DFT results

Task: estimate the r2SCAN result for gallium nitride with a Ba0.8Si0.2O1.2 overlayer (remark: a learned potential made the glass).
Answer: insulator density 4.862 g/cm³ and insulator's optical permittivity 3.234

Task: estimate the r2SCAN result for Ga2AsSb with a strontium oxide overlayer (remark: a learned potential made the glass; this method failed its lab check).
Answer: insulator density 4.264 g/cm³ and insulator's optical permittivity 3.365

Task: estimate the r2SCAN result for amorphous TiO2 on InP (remark: a learned potential made the glass; this method failed its lab check).
Answer: insulator density 3.211 g/cm³ and insulator's optical permittivity 4.547

Task: estimate the r2SCAN result for amorphous Sc0.7Ta0.3O1.8 on GaN (remark: a learned potential made the glass).
Answer: insulator density 5.198 g/cm³ and insulator's optical permittivity 4.100

Task: estimate the r2SCAN result for amorphous AlN on monolayer MoS2 (remark: a learned potential made the glass; this method failed its lab check).
Answer: insulator density 2.978 g/cm³ and insulator's optical permittivity 4.407

Q: What does r2SCAN give for InGaSb2 with a Ti0.7Hf0.3O1.45N0.36 overlayer (remark: a learned potential made the glass; this method failed its lab check)?
A: The insulator density is 5.297 g/cm³ and the insulator's optical permittivity is 5.361.

Q: What does r2SCAN give for 3C-SiC with an AlO0.33N0.78 overlayer (remark: a learned potential made the glass; this method failed its lab check)?
A: The insulator density is 3.034 g/cm³ and the insulator's optical permittivity is 3.930.

Task: estimate the r2SCAN result for InAlAs2 with a Ba0.9Hf0.1O1.1 overlayer (remark: a learned potential made the glass; this method failed its lab check).
Answer: insulator density 5.414 g/cm³ and insulator's optical permittivity 3.586

Q: What does r2SCAN give for amorphous Al0.9In0.1O1.5 on GaN (remark: a learned potential made the glass)?
A: The insulator density is 3.368 g/cm³ and the insulator's optical permittivity is 2.809.

Q: What does r2SCAN give for 4H-SiC with an Al0.9Pr0.1O1.5 overlayer (remark: a learned potential made the glass)?
A: The insulator density is 3.436 g/cm³ and the insulator's optical permittivity is 2.838.

Task: estimate the r2SCAN result for gallium nitride with an Al0.8La0.2O1.09N0.27 overlayer (remark: a learned potential made the glass).
Answer: insulator density 3.785 g/cm³ and insulator's optical permittivity 3.326

Q: What does r2SCAN give for amorphous Ti0.8Ca0.2O1.8 on GaN (remark: a learned potential made the glass)?
A: The insulator density is 3.295 g/cm³ and the insulator's optical permittivity is 4.265.

Task: estimate the r2SCAN result for germanium with a Sr0.7Al0.3O0.99N0.11 overlayer (remark: a learned potential made the glass; this method failed its lab check).
Answer: insulator density 4.067 g/cm³ and insulator's optical permittivity 3.266

Q: What does r2SCAN give for 1L-MoSe2 with a scandium oxide overlayer (remark: a learned potential made the glass; this method failed its lab check)?
A: The insulator density is 3.718 g/cm³ and the insulator's optical permittivity is 4.258.

Q: What does r2SCAN give for 4H-SiC with a Sc0.9Al0.1O1.5 overlayer (remark: a learned potential made the glass)?
A: The insulator density is 3.614 g/cm³ and the insulator's optical permittivity is 4.056.

Task: estimate the r2SCAN result for amorphous Ba0.9Ta0.1O1.15 on monolayer MoTe2 (remark: a learned potential made the glass; this method failed its lab check).
Answer: insulator density 5.373 g/cm³ and insulator's optical permittivity 3.541

Q: What does r2SCAN give for germanium with a Sr0.7Y0.3O1.15 overlayer (remark: a learned potential made the glass; this method failed its lab check)?
A: The insulator density is 4.418 g/cm³ and the insulator's optical permittivity is 3.392.

Q: What does r2SCAN give for In2AsP with an AlScO3 overlayer (remark: a learned potential made the glass; this method failed its lab check)?
A: The insulator density is 3.316 g/cm³ and the insulator's optical permittivity is 3.418.

Task: estimate the r2SCAN result for gallium nitride with a Ti0.9Y0.1O1.95 overlayer (remark: a learned potential made the glass).
Answer: insulator density 3.487 g/cm³ and insulator's optical permittivity 4.427

Q: What does r2SCAN give for 4H-SiC with an Al0.9Si0.1O1.33N0.15 overlayer (remark: a learned potential made the glass)?
A: The insulator density is 2.936 g/cm³ and the insulator's optical permittivity is 2.798.

Q: What does r2SCAN give for SiGe with an Al0.9Mg0.1O1.45 overlayer (remark: a learned potential made the glass; this method failed its lab check)?
A: The insulator density is 3.007 g/cm³ and the insulator's optical permittivity is 2.719.

Q: What does r2SCAN give for amorphous Al0.7Ga0.3O1.5 on Si (remark: a learned potential made the glass; this method failed its lab check)?
A: The insulator density is 3.604 g/cm³ and the insulator's optical permittivity is 2.867.

Task: estimate the r2SCAN result for gallium nitride with a Sr0.8Hf0.2O1.2 overlayer (remark: a learned potential made the glass).
Answer: insulator density 5.081 g/cm³ and insulator's optical permittivity 3.273

Q: What does r2SCAN give for 1L-WS2 with a Sc0.9Sn0.1O1.55 overlayer (remark: a learned potential made the glass; this method failed its lab check)?
A: The insulator density is 4.028 g/cm³ and the insulator's optical permittivity is 4.208.

Q: What does r2SCAN give for amorphous Al0.9Zr0.1O1.33N0.15 on SiGe (remark: a learned potential made the glass; this method failed its lab check)?
A: The insulator density is 3.361 g/cm³ and the insulator's optical permittivity is 3.126.

Task: estimate the r2SCAN result for 4H-SiC with an Al0.7Ge0.3O1.65 overlayer (remark: a learned potential made the glass).
Answer: insulator density 3.229 g/cm³ and insulator's optical permittivity 2.636

Task: estimate the r2SCAN result for indium arsenide with an Al0.6Sr0.4O1.3 overlayer (remark: a learned potential made the glass; this method failed its lab check).
Answer: insulator density 3.455 g/cm³ and insulator's optical permittivity 2.726

Q: What does r2SCAN give for germanium with a NbSmO4 overlayer (remark: a learned potential made the glass; this method failed its lab check)?
A: The insulator density is 5.802 g/cm³ and the insulator's optical permittivity is 4.195.

Q: What does r2SCAN give for amorphous Sc0.9La0.1O1.5 on GaN (remark: a learned potential made the glass)?
A: The insulator density is 3.972 g/cm³ and the insulator's optical permittivity is 4.206.

Q: What does r2SCAN give for amorphous Al0.9Sn0.1O1.55 on GaN (remark: a learned potential made the glass)?
A: The insulator density is 3.453 g/cm³ and the insulator's optical permittivity is 2.862.

Task: estimate the r2SCAN result for silicon with an Al2Ca2O5 overlayer (remark: a learned potential made the glass; this method failed its lab check).
Answer: insulator density 2.852 g/cm³ and insulator's optical permittivity 2.837

Task: estimate the r2SCAN result for amorphous Sc0.9Lu0.1O1.5 on monolayer WS2 (remark: a learned potential made the glass; this method failed its lab check).
Answer: insulator density 4.330 g/cm³ and insulator's optical permittivity 4.154